At the r2SCAN+rVV10 level, P21/c ZrO2 with 6.25% of the cations replaced by Na, charge-balanced by O vacancies at 4.69% site concentration (zero stress, one Zr30Na2O61 special quasirandom structure (SQS)) shows an effective coordination number of Na of 5.3, a mean bond length of Na of 2.270 Å, an effective coordination number of Zr of 6.5, a mean bond length of Zr of 2.131 Å, an effective coordination number of O of 3.4 and a mean bond length of O of 2.137 Å.